RPBE gives an isolated Cu adatom on 1 ML pseudomorphic Zn/Cu(100) (remark: the same calculation in r2SCAN+rVV10 missed its lab check on metal adatoms; the added element's arrangement is assumed) an adsorption energy from the free atom (negative if bound) of -2.711 eV.

HSE06 gives body-centered cubic vanadium (geometry optimized at the r²SCAN level) a product ρλ of resistivity and mean free path (constant mean free path) of 3.59 ×10⁻¹⁶ Ω m².

r2SCAN + spin-orbit coupling + Boltzmann transport gives tetragonal SrAg₂Si₂ [I4/mmm] (remark: the same calculation in r2SCAN missed its lab check) a phonon-limited resistivity at 295 K (along a) of 12.0 μΩ cm, a phonon-limited resistivity at 295 K (along c) of 7.61 μΩ cm and a phonon-limited resistivity at 295 K (averaged over directions) of 10.1 μΩ cm.

LAK on r2SCAN geometries gives a Ga atom (bonded to 4 O at 1.84 to 1.92 Å) in amorphous In-Ga-Zn oxide (In:Ga:Zn = 2:3:1) (defect-free, quenched sample 1) (remark: such values missed their lab check; a learned potential made the glass) a quadrupole coupling C_Q of ⁷¹Ga of -11.9 MHz.

LAK on r2SCAN geometries predicts that an O atom (bonded to 2 In, 1 Ga and 1 Zn; 3.91 Å from the defect) at an O vacancy (charge +2; the missing O was bonded to 1 In and 3 Zn; nearest metals Zn at 2.2 Å, In at 2.3 Å, Zn at 2.5 Å, Zn at 2.5 Å and Zn at 3.4 Å) in amorphous multicomponent oxide with In, Ga and Zn cations in a mole ratio of 3:1:2 (remark: such values missed their lab check; a learned potential made the glass) has a quadrupole coupling C_Q of ¹⁷O of 2.50 MHz.

CCSD(T)//ωB97X-D3(BJ) gives the gas-phase protolysis Si(CH3)3(N(CH3)2) + N2H4 → Si(CH3)2(N(CH3)2)(NHNH2) + CH4 a reaction enthalpy at 298 K of -71.4 kJ/mol.

HSE06 predicts that substitutional Ga on the Si site neighboring substitutional P on the Si site in low quartz (silica) (charge -1, spin 1/2, about C1 symmetry, nucleus: O with 1 P at 1.60 Å and 1 Si at 1.61 Å, 1.6 Å from the atom with the most spin) (remark: this charge is never the stable one) has an isotropic ¹⁷O hyperfine coupling a of -26.8 MHz, an axial ¹⁷O hyperfine coupling b (A∥ = a + 2b) of -4.12 MHz, a quadrupole coupling eQVzz/h of ¹⁷O of -7.58 MHz, a field-gradient asymmetry η of 0.27, a net spin on the atom (in its Voronoi cell) of 0.026 electrons and a net s spin on the atom (in its PAW sphere) of 0.003 electrons.

ωB97X-D3(BJ) predicts that gaseous SnFI⁻ (doublet, anion of: fluoroiodotin) has a Hirshfeld charge on the Sn atom of -0.15 e, a Hirshfeld charge on the F atom of -0.41 e, a Hirshfeld charge on the I atom of -0.44 e, a Hirshfeld spin population on the Sn atom of 0.89, a Hirshfeld spin population on the F atom of 0.04 and a Hirshfeld spin population on the I atom of 0.07.

ωB97M-V//ωB97X-D3(BJ) gives gaseous TaCl4(O2CH) (name: tetrachloro(formato)tantalum) a change in the cation's energy on relaxing from the neutral's geometry of -1.07 eV and a change in the anion's energy on relaxing from the neutral's geometry of -0.29 eV.

PBEsol on r2SCAN geometries predicts that the antiphase boundary on (110) in SiC [F-43m] (after sliding sideways from the ideal structure, under 3% compressive strain along the plane's normal, counting the work against that constant stress) (remark: not checked against measurements) has a fault energy of 2140 mJ/m².

rev-vdW-DF2//r2SCAN+rVV10 gives bis(tert-butylimido)bis(dimethylamido)molybdenum adsorbed on a full inhibitor layer of acetylacetone (enol) (bound by Hacac → C5H7O2* + ½ H2; 3.3 per nm²), less one molecule per cell, on clean Mo(110) surface (1.54 nm² of surface per supercell) (remark: not checked against measurements) a molecular adsorption energy (negative if bound) of -0.78 eV.

HSE06 on r2SCAN geometries gives an O atom (bonded to 3 Ga; 3.05 Å from the defect) at an O vacancy (charge +2; the missing O was bonded to 3 Ga; nearest metals Ga at 1.9 Å, Ga at 2.1 Å, Ga at 2.3 Å, Ga at 3.0 Å and Ga at 3.1 Å) in Ga₂O₃ with an amorphous structure (remark: such values missed their lab check; a learned potential made the glass; includes a lasting rearrangement of the glass) a quadrupole coupling C_Q of ¹⁷O of 6.38 MHz.

rev-vdW-DF2//r2SCAN+rVV10 gives the reaction HfCp(OMe)3 → Hf(C5H5)(OMe)2* + OMe* (with one of the surface's OH pulled off it and onto the Hf; HfCp(OMe)3 = (cyclopentadienyl)trimethoxohafnium) on m-ZrO₂(-111) hydroxylated with 4.5 bridging OH nm⁻² (1.33 nm² of surface per supercell) (remark: not checked against measurements; the product is barely a minimum) a reaction energy (from the separated reactants to the adsorbed products) of -1.87 eV.

transition-state theory on r2SCAN+rVV10 predicts that the reaction [C5H7O2]* + Hf(NEtMe)4 → NEtMe* + [C5H7O2]Hf(NEtMe)3* (Hf(NEtMe)4 = tetrakis(ethylmethylamido)hafnium) at a full inhibitor layer of acetylacetone (enol) (bound by Hacac → C5H7O2* + ½ H2; 2.7 per nm²) on clean W(110) surface (lateral cell area 1.48 nm², under 10 Pa of gas) (remark: not checked against measurements; from a constrained structure, not a true saddle; the final products' energy is unknown; with estimated vibrations) has a log10 of the net rate per site in s⁻¹, ignoring competing reactions (150 °C) of -54.4, a log10 of the net rate per site in s⁻¹, ignoring competing reactions (250 °C) of -45.4 and a log10 of the net rate per site in s⁻¹, ignoring competing reactions (350 °C) of -39.3.

DD-r2SCAN gives a substitutional Mg atom in silicon (Si) (charge-state-specific ground-state geometry) a transition level above valence band (0/-1) of 0.46 eV, a pressure coefficient of the transition level's height above the valence band (0/-1) of -3 meV/GPa and a pressure coefficient of the transition level's depth below the conduction band (0/-1) of -14 meV/GPa.

optB88-vdW//r2SCAN+rVV10 gives the reaction Mo(CO)5* + H2 → Mo(CO)5(H2) (which leaves the surface) on β-Si3N4(0001) with 6.0 OH and 6.0 NH per nm², carrying the product of Mo(CO)6 → Mo(CO)5* + CO (1.50 nm² of surface per supercell) (remark: not checked against measurements; the saddle may be that of another motion; the slab has a lower form) an activation barrier (from the adsorbed state) of 0.65 eV and a transition-state energy (relative to the separated reactants) of 0.54 eV.